At the PBE0 level, Ga4AlAs4Sb (space group Imm2) (under uniaxial strain of -3.6% in the [001] direction, other dimensions fixed) shows a calculated smallest direct gap of 1.530 eV. At the LDA level, MnP-type platinum monogermanide (space group Pnma) ((001) biaxial strain, ε = +2.25%) shows a longest distance from Pt to its first shell of neighbours of 2.995 Å and a strain normal to the (001) plane of -2.462 %.